Calculated properties

AlS (space group No. 194) by r²SCAN+D3(BJ) => volume 21.7 Å³ per atom
Al4Ru2Ti3Sc3 (space group No. 139) by mBEEF => volume 16.6 Å³ per atom
InZnZr2Sc8 (space group No. 139) by MS-PBEl => density of states within about 0.4 eV of the Fermi level 1.255 states/eV per atom
CrTi2Mo3V6 (space group No. 71) by r2SCAN meta-GGA => mean distance from Ti to its 8 nearest neighbours 2.685 Å
W2TaN3 (space group No. 155) by DFT (PBEsol) => bulk modulus 390 GPa
ZrHf2C2 (space group No. 166) by r2SCAN meta-GGA => formation energy -0.92 eV per atom
Mo3V2 (space group No. 166) by HSE06 hybrid DFT => lowest optical phonon at the zone centre (negative if imaginary) 212.2 cm⁻¹
SnCd4SiO8 (space group No. 216) by r2SCAN meta-GGA (remark: doubtful) => hole mass (harmonic mean over directions) 1.331 m_e
In4GaP3Sb2 (space group R3m), +0.8% biaxial strain in the (11-20) plane by r2SCAN meta-GGA => lowest optical phonon at the zone centre (negative if imaginary) 29.31 cm⁻¹
Ba4SeS2Te (space group No. 47) by DFT (PBEsol) => volume 35.2 Å³ per atom
GaMnTi (space group No. 107) by r2SCAN meta-GGA => bulk modulus 170 GPa
Al2RhTi (space group No. 187) by BEEF-vdW => formation energy -0.52 eV per atom